Calculated properties

Compound & Space group & System & Theory & Volume [Å³/atom] \\
\hline
rhombohedral LaYAl$_2$O$_6$ & R32, No. 155 & +3.6% uniaxial strain along [11-20] & PBEsol & 10.7 \\
orthorhombic Ga$_7$N$_2$P$_3$As$_2$ & Imm2, No. 44 & - & PET-OMat-S (machine-learned potential) & 18.7 \\